With r2SCAN+U, we obtain for NiCu<sub>8</sub>Ca<sub>7</sub>O<sub>16</sub> (Amm2) a maximum atomic magnetic moment μ<sub>max</sub> of 1.69 μ_B, a magnetization of 0.00 T and an energetic preference for ferromagnetism over the lowest-lying alternative ordering of -1 meV per magnetic atom.

Calculations on Ti<sub>23</sub>Te<sub>10</sub> (C2/m) with GGA-PBEsol yield a ΔH<sub>f</sub> of -0.5 eV atom⁻¹.

With r2SCAN+rVV10, we obtain for CaAs<sub>2</sub>O<sub>6</sub> (P-31m) a D<sub>calc</sub> of 4.64 g/cm³, an energy above the convex hull of competing phases of -84 meV per atom and an energy of cohesion of 4.83 eV atom⁻¹.

Calculations on RaBiO3 (Pm-3m) with r2SCAN+rVV10 yield a ΔH<sub>f</sub> of -2.0 eV atom⁻¹.